Computed values

sapphire (alumina)
functional: DFT-r2SCAN
total magnetic moment per atom: 0.00 μ_B/atom

ordered BaHf0.875Ti0.125O3 (Pm-3m)
functional: DFT-r2SCAN
rigidity modulus: 110 GPa
tensile modulus: 272 GPa

Mg3Pt2H2 (I4/mmm)
functional: DFT-r2SCAN
crystal density: 8.36 g/cm^3
cohesive energy (E_coh): 3.55 eV/atom
N(E_F): 0.209 per eV per atom

Mg3B4O (R-3m), spin-orbit: if heavy
functional: r2SCAN with the coupling to phonons
r2SCAN electronic specific heat coefficient γ, including any spin-orbit correction: 5.49 mJ/(mol K²)

Fe7O8 (R3m)
functional: DFT-r2SCAN
ΔE_f: -1.36 eV/atom

KCu2Se2 (I4/mmm)
functional: DFT-r2SCAN
theoretical bandgap: 0.00 eV

Zr2Mo2GeC3 (P6_3/mmc)
functional: DFT-r2SCAN
ω_log: 10.1 meV
London magnetic penetration depth of the defect-free crystal from r2SCAN: 123 nm
clean-limit coherence length (r2SCAN): 3 nm
r2SCAN superconducting gap anisotropy on the Fermi surface: 28 %
λ⟨ω²⟩ (r2SCAN): 1243 meV²

low quartz (silica)
functional: DFT-r2SCAN
total (electronic + ionic) dielectric constant: 4.5
experiment: static permittivity = 4.5 (quartz, approximate)

CdBe4Se5 (I-4m2), temperature: 300
functional: r2SCAN+rVV10
phonon thermal conductivity κ_ph in the direction where it is highest, from the Boltzmann equation with r2SCAN at 300 K: 17.34 W/m·K
direction-averaged phonon thermal conductivity of the isotopically pure crystal at 300 K from the Boltzmann transport equation with r2SCAN: 15.14 W/m·K
fractional four-phonon contribution to the inverse lifetime of heat-carrying phonons at 300 K from Boltzmann transport theory at the r2SCAN level: 10.9 %
r2SCAN BTE mean free path Λ_50 at 50% thermal conductivity accumulation at 300 K: 43.8 nm
lattice thermal conductivity κ_a at 300 K from r2SCAN BTE calculations: 17.34 W/m·K
r2SCAN lattice thermal conductivity κ_L in the b direction at 300 K from the phonon Boltzmann equation: 17.34 W/m·K

ScTiO2(BO3) (Cc), temperature: 300, grain: 20
functional: Boltzmann equation in PET-MAD, on a structure that the potential relaxed and DFT didn't
direction-averaged κ_L for 20 nm grains at 300 K from the phonon BTE with an MLIP: 3.06 W/m·K

columbite-type nickel metavanadate (Pbcn)
functional: r2SCAN+U
remark: without LO-TO splitting
top zone-centre optical mode: 902 1/cm

CoRhSe3 (Pna21)
functional: DFT-r2SCAN
total magnetic moment per atom: 0.00 μ_B/atom